surface-bound CN on the Al-terminated (001) plane of theta-phase CuAl2, 1.46 nm² cell / rev-vdW-DF2 (remark: the surface itself rearranges; may be far too high, as forms that rebuild the surface were set aside) / eΦ at an adsorbate coverage of 9.6 per nm²: 6.62 eV
gas-phase reaction Al(CH3CH(CH2)CH3)2F → Al(CH3CH(CH2)CH3)(CH3CHCH2)F + CH3 / a collision-limit estimate on ωB97M-V//PBE0-D3(BJ) with Lindemann falloff (remark: not checked against measurements) / upper bound on the rate constant as log10(k/s⁻¹), 300 °C, 100 Pa N2: -10.8
Cl⁺ fragment ion production via e⁻ + GeH3Cl → GeH3 + Cl⁺ + 2e⁻ in the gas phase / CCSD(T)//ωB97X-D3(BJ) (remark: not checked against measurements) / thermodynamic threshold energy at 0 K: 16.98 eV
(101) surface of α-cristobalite SiO2 with a single-silanol density of 4.9 nm⁻², ordered monolayer of the aminosilane C14H16F17NSi (O-H* + R-SiMe2(NMe2) → O-SiMe2R* + HNMe2, R = 1H,1H,2H,2H-perfluorodecyl), 2.45 molecules per nm², 2 per cell / optB88-vdW on rev-vdW-DF2 geometries (remark: this kind of calculation missed its lab check; such changes were mostly too negative) / vacuum level shift ΔE_vac on coating, excluding band bending: -0.08 eV
InGaZnO4 with an amorphous structure, O atom (of those within 4 Å) whose 1s level changes most at an O vacancy holding two H (charge 0) / HSE06 ΔSCF on r2SCAN geometries (remark: not checked against measurements; a learned potential made the glass; some sites aren't minima in HSE06; some sites include a lasting rearrangement of the glass) / O 1s BE shift vs. the defect-free film's O mean (average of 15 sites): -0.15 eV / O 1s core-level binding energy shift relative to the O average in the defect-free film (minimum over 15 sites): -0.81 eV / O 1s core-level binding energy shift relative to the O average in the defect-free film (maximum over 15 sites): 1.26 eV / 1σ spread of the O 1s core-level binding-energy shift over 15 sites: 0.59 eV
tetragonal ZrO2, Ni interstitial (Ni_i), with the pure elements as reservoirs / HSE06 (remark: a lower state may be missing; a hybrid suits this metal reservoir poorly; not checked against measurements) / E_form (E_F at midgap): 1.26 eV / defect charge state q (E_F at midgap): 2 e / ΔE_f(q = +4) with the Fermi energy at the VBM: -7.19 eV / ΔE_f(q = +3) with the Fermi energy at the VBM: -5.86 eV / ΔE_f(q = +2) with the Fermi energy at the VBM: -4.48 eV / ΔE_f(q = +1) with the Fermi energy at the VBM: -0.82 eV
CCN* → C2* + N* on the Si-terminated NiSi2(111) surface / RPBE//rev-vdW-DF2 (remark: the surface itself rearranges; a much lower path may exist) / E_TS − E_IS, with the adsorbed reactant as initial state: 2.23 eV
Ru(EtCp)2 adsorbed on fluorinated β-Ga2O3(010), with 2.9 terminal F and 8.7 bridging F per nm², coverage 0.73 per nm², intact / r2SCAN+rVV10 (remark: the surface is metastable, as it has a lower form; a bond of the surface opens) / q_ads (Bader, net): 0.71 e / vacuum level shift upon adsorption: -1.88 eV
non-crystalline In–Ga–Zn oxide with [In]:[Ga]:[Zn] = 1:3:6, O atom (bonded to 2 Ga and 2 Zn; 2.80 Å from the defect) at an O vacancy holding one H (charge +1; as H on metal; the missing O was bonded to 2 Ga and 1 Zn; nearest metals Ga at 1.8 Å, Zn at 2.3 Å, Ga at 2.3 Å, Zn at 3.1 Å and Ga at 3.1 Å) / LAK on r2SCAN geometries (remark: such values missed their lab check; a learned potential made the glass) / ¹⁷O quadrupolar coupling constant C_Q: -1.92 MHz
RuSi (space group Pm-3m, #221), isolated 1.24 nm thick (110) slab, 6 atomic layers / RPBE on rescaled r2SCAN geometries / density of states at the Fermi level: 0.288 states/(eV atom)
splitting of GeO(g) into atomic germanium and atomic oxygen / r2SCAN-D4//ωB97X-D3(BJ) (remark: not checked against measurements; an atom's spin-orbit lowering may be too small) / D_0: 6.75 eV
self-trapped holes (a peroxide at charge +2) in amorphous In-Ga oxide (In:Ga = 1:1), on atoms within a few Å of an O site at the top of the valence band, originally bonded to Ga at 1.88 Å, In at 2.06 Å, In at 2.08 Å / HSE06 (relaxed in HSE06) (remark: a learned potential made the glass; not checked against measurements, and a related check on crystals missed; one site in one model) / (+2/0) thermodynamic transition level below the conduction band edge: 1.72 eV / (+2/+1) thermodynamic transition level below the conduction band edge: 1.66 eV / (+1/0) thermodynamic transition level below the conduction band edge: 1.77 eV / (+2/0) thermodynamic transition level above the valence band edge: 0.91 eV / (+2/+1) thermodynamic transition level above the valence band edge: 0.96 eV / (+1/0) thermodynamic transition level above the valence band edge: 0.86 eV
clean W(110) surface, reaction C5HF6O2* + H2 → Hhfac + H* at a full inhibitor layer of hexafluoroacetylacetone (enol) (bound by Hhfac → C5HO2F6* + ½ H2; 2.0 per nm²), 1.48 nm² cell / optB88-vdW//r2SCAN+rVV10 (remark: r2SCAN+rVV10 missed its lab check on layers' densities and losses; the adsorbed molecule has a nearly broken bond) / E_TS − E_IS, with the adsorbed state as initial state (IS): 1.26 eV
SiHN(CH3)2(ads) → N(CH3)2(ads) + SiH(ads) on Mo3Si(110) with Si termination / r2SCAN+rVV10//rev-vdW-DF2 (remark: not checked against measurements) / ΔE_rxn (species adsorbed separately): 0.14 eV
gas-phase ligand substitution of InCl3 with SiH3N(CH3)2, giving In(N(CH3)2)Cl2 and releasing SiH3Cl / collision-limit rate theory on CCSD(T)//ωB97X-D3(BJ) (remark: not checked against measurements; no saddle was found, and the real rate may be far lower; the pair may be trapped as a complex) / base-10 logarithm of an upper limit to the limiting high-pressure rate constant k_∞ in cm³ molecule⁻¹ s⁻¹ at 100 °C: -15.3 / base-10 logarithm of an upper limit to the limiting high-pressure rate constant k_∞ in cm³ molecule⁻¹ s⁻¹ at 200 °C: -14.2 / base-10 logarithm of an upper limit to the limiting high-pressure rate constant k_∞ in cm³ molecule⁻¹ s⁻¹ at 300 °C: -13.4 / base-10 logarithm of an upper limit to the limiting high-pressure rate constant k_∞ in cm³ molecule⁻¹ s⁻¹ at 400 °C: -12.9
neutral Ca atom interacting with a neutral Mn atom in vacuum, lowest electronic state found, relative to the separate atoms / scalar-relativistic LDA (remark: not checked against measurements) / energy relative to the separated atoms at R = 0.2 Å: 9459.1 eV / energy relative to the separated atoms at R = 0.25 Å: 5899.4 eV / energy relative to the separated atoms at R = 0.3 Å: 3823.6 eV / energy relative to the separated atoms at R = 0.35 Å: 2558.2 eV / energy relative to the separated atoms at R = 0.4 Å: 1776.9 eV / energy relative to the separated atoms at R = 0.45 Å: 1281.9 eV